First-principles data

With r2SCAN+rVV10, we obtain for hexafluoroacetylacetone (enol) adsorbed on hydroxylated monoclinic HfO2(001), with 7.6 bridging OH per nm² (undissociated, 0.95 molecules/nm²) (remark: at best metastable, as a reacted form is lower in r2SCAN+rVV10) a deformation energy of the surface of 1.85 eV, a deformation energy of the adsorbate of 3.05 eV, an interaction energy of the deformed adsorbate and surface of -6.09 eV and a nonlocal dispersion term of the adsorption energy of -0.72 eV.